Simulation summary

Crystal, Space group, Case, Method, Remark, Result
"Si dangling bond (backed by one Ge, one O and one Si) with added O near the interface of HfO2/SiO2 on Si0.5Ge0.5(001) strained to Si", -, "0.6 Å inside Si₀.₅Ge₀.₅ from interface 1, the top Si₀.₅Ge₀.₅ (001) surface capped by SiO₂", hybrid DFT (HSE06), "one site in one model; the site was built around H, so may be tight; a lower structure may be missing; the passivant also bonds to other atoms; not checked against measurements", binding energy (positive if bound) relative to a free O atom (charge -1 before and after) 8.14 eV; binding energy (positive if bound) relative to a free O atom (Fermi level at the VBM of Si0.5Ge0.5) 7.32 eV; binding energy (positive if bound) relative to a free O atom (Fermi level at mid-gap of Si0.5Ge0.5) 7.68 eV; binding energy (positive if bound) relative to a free O atom (Fermi level at the CBM of Si0.5Ge0.5) 8.05 eV
"RuO₄ adsorbed on Ge(100)-(2×1) with one OH and one H per dimer, all OH on the same side of the row", -, "not dissociated, surface concentration 0.78E14 cm-2", RPBE-D3//r²SCAN+rVV10, "not checked against measurements; the gap nearly closes, so it's sensitive to the cell and method; at best metastable, as a reacted form is lower in r2SCAN+rVV10", adsorption energy (negative if bound) -0.74 eV
single Bi atom adsorbed at a close-packed step of Ag(100), -, -, RPBE, -, energy at the step's foot relative to the terrace -0.101 eV
(001) facet of SnF₄, -, "reaction Sn* + 4 F* + 2 NH3(g) → Sn vacancy + SnF4(NH3)2(g) at a top Sn atom (originally bonded to 6 F), periodic surface cell, 1.65 nm² in area", RPBE//r²SCAN+rVV10, not checked against measurements, overall reaction energy per atom removed -0.18 eV
the reaction Al(CH3)3* → Al(CH3)2* + CH3* on Al/Ni-terminated NiAl(110) precovered with 3.7 (Cp) per nm², -, 1.64 nm² cell, RPBE//rev-vdW-DF2, "an adsorbed state may be short-lived; the barrier may be too high, as the path starts above the reactants' lowest state; the saddle has no imaginary mode on a rigid slab; the saddle is mainly another motion than the bond's breaking", reverse activation barrier from the separately adsorbed products 0.85 eV
"(Zn, Hf)-codoped w-AlN with Zn on 8.33% and Hf on 8.33% of cation sites", -, "(0001) epitaxial film, biaxial strain of +1%, alloy modelled by one Al₄₀Zn₄Hf₄N₄₈ SQS, spatially uniform P reversal passing through hexagonal BN-like layers", DFT (PBEsol), not checked against measurements, "switching barrier 258.1 meV per formula unit; energy of the reversed state relative to the start, with the dopants left in place 0.4 meV per formula unit; spontaneous polarization (half the charge switched along c) 119.1 μC/cm²"
Ni₂Si, "Pnma, #62", lithium atom occupying a silicon lattice site, DFT (r2SCAN), -, Bader charge of Li 0.83 e; magnetic moment of Li 0 μB; relaxation volume -1.3 Å³; shortest Li-Ni distance 2.34 Å; shortest Li-Si distance 2.95 Å
reactant-side complex of gas-phase oxygen transfer Ru(CH₂CHCHCH₂)(CO)₂ + N₂O → RuO(CH₂CHCHCH₂)(CO)₂ + N₂, -, spin-zero state, ωB97X-D3(BJ), -, entropy at 298 K and 1 bar relative to the separated reactants -141.8 J/(mol K); total Hirshfeld charge on the first reactant's atoms -0.10 e